- a-HfO$_{2}$ (6.7 OH/nm²), reaction OctSH → C8H17S* + H* (by S-H scission; OctSH = 1-octanethiol), supercell area of 2.39 nm²: r2SCAN+rVV10 (remark: one patch of a glass that a learned potential made) d$_{TS}$(H–O) of the bond formed in the reaction 1.20 Å, d$_{TS}$(S–Hf) of the bond formed in the reaction 2.75 Å, d$_{TS}$(S–H) of the bond cleaved in the reaction 1.67 Å, lower bound on ν$_{imag}$ of the transition state 352 1/cm
- disordered RuO$_{2}$ adlayer on Ru(0001) with surface OH coverage of 3.8 per nm² (model of native RuOx on Ru), reaction C3H9OSi* + H2 → C3H10OSi + H* at a full inhibitor layer of (dimethylamino)trimethylsilane (bound by SiMe3(NMe2) + H* → SiC3H9* + C2H7N; 2.5 per nm²), supercell area of 1.57 nm²: r2SCAN+rVV10 (remark: an unconfirmed saddle; one patch of a glass that a learned potential made; the saddle covers only part of the step; the top comes before the co-reactant splits) d$_{TS}$(H–O) of the bond formed in the reaction 3.13 Å, H-H distance at the transition state, for a bond that the reaction breaks 0.75 Å, O-Ru interatomic distance at the TS geometry (shorter of two bonds broken in the reaction) 2.02 Å, oxygen–ruthenium distance in the transition state for the longer of the two such bonds broken in the reaction 2.65 Å, lower bound on ν$_{imag}$ of the transition state 33 1/cm